Computed values

- AgAuIn2Bi2 (space group F222): HSE06 (remark: doubtful: it relaxed to a cell whose proportions differ from the given one's by over 8%; without LO-TO splitting) top optical phonon 142 cm⁻¹
- BaRuFeO6 (space group P312): r2SCAN (remark: doubtful; without LO-TO splitting) top optical phonon 684 cm⁻¹
- LuBi2O4Cl (space group P4/mmm): r2SCAN (remark: without LO-TO splitting) top optical phonon 559 cm⁻¹
- ZrAu2 (space group I4/mmm): PBEsol (remark: without LO-TO splitting) top optical phonon 191 cm⁻¹
- TiAu3In2 (space group P4/mmm): MACE-MPA-0 (machine-learned potential) (remark: without LO-TO splitting) top optical phonon 171 cm⁻¹
- Mg2HfS3O (space group Cm): MACE-MPA-0 (machine-learned potential) (remark: without LO-TO splitting) top optical phonon 498 cm⁻¹
- TiPt3 (space group I4/mmm): PBEsol (remark: without LO-TO splitting) top optical phonon 194 cm⁻¹
- InAl3N2Sb2 (space group R3m): PET-OMAD-S (machine-learned potential) (remark: without LO-TO splitting) top optical phonon 701 cm⁻¹